## ordered CdSn0.5Ge0.5PSb [C2]
LMBJ results
effective mass of electrons: 0.05 m_0

## Al2SSe2 [I41md], at 4 GPa
AM05 results
effective mass of electrons: 0.42 m_0

## Th4N2As2SO [C222]
LDA (VWN) results
effective mass of electrons: 0.35 m_0

## C2H6N10O2 [P-1], -2% biaxial strain in the (001) plane
r²SCAN+D3(BJ) results
remark: doubtful
effective mass of electrons: 4.02 m_0

## Zn5Hg2S7 [I-4m2], (001) in-plane biaxial strain of -3%, no out-of-plane cell relaxation
r2SCAN meta-GGA results
effective mass of electrons: 0.20 m_0

## MgZn3Te4 [P-4m2]
HSE06 hybrid DFT results
effective mass of electrons: 0.14 m_0

## Rb2SiF6 [Fm-3m], using the Cs2SiF6 cell parameters
r2SCAN meta-GGA results
effective mass of electrons: 0.57 m_0

## Ag3GeF7 [R3m], uniaxially strained by -1.5% along [11-20]
DFT (PBEsol) results
effective mass of electrons: 0.44 m_0

## C12H10Cl2HgN2O4 [P-1], at 2 GPa
rVV10 results
effective mass of electrons: 3.30 m_0

## ordered AlP0.25As0.25Sb0.5 [Cm], uniaxially strained by +3% along [001]
mBJ results
effective mass of electrons: 0.38 m_0

## ordered Rb1.5K0.5ZnPb [Pm], -2.25% (001) biaxial strain
r2SCAN meta-GGA results
effective mass of electrons: 0.43 m_0

## Al3In3P2As4 [P3m1]
HSE06 hybrid DFT results
effective mass of electrons: 0.10 m_0

## NaAg3HfTe4 [P-43m]
DFT (PBEsol) results
effective mass of electrons: 0.60 m_0

## GeO2 [Ama2]
DFT (PBEsol) results
effective mass of electrons: 0.50 m_0

## ordered ZrGe0.5Si0.5O4 [I-4]
r2SCAN meta-GGA results
remark: doubtful
effective mass of electrons: 2.11 m_0

## SnSi4O9 [C2], at 6 GPa
MGGAC results
remark: doubtful
effective mass of electrons: 1.32 m_0